Calculated properties

compound, case, functional, quadrupole coupling eQVzz/h of ²⁷Al [MHz], net spin on the atom (in its Voronoi cell) [electrons]
alpha-Al2O3, "point defect Co(i), charge +1, spin 1, about S6 symmetry, nucleus: Al with 6 O at 1.83 to 2.03 Å, 2.81 Å from the atom with the most spin, mean of 6 alike", PBEsol on HSE06 geometries, 1.89, -0.002
AlN, "Si(Al)–Ti(Al) pair, charge -1, spin 3/2, about C1 symmetry, nucleus: Al with 4 N at 1.80 to 1.90 Å, 3.19 Å from the atom with the most spin", PBEsol on HSE06 geometries, -5.20, 0.020